First-principles data

Mg₅Nb₃O₁₂ in No. 161 | PBEsol | shear modulus: 79 GPa | Young's modulus: 202 GPa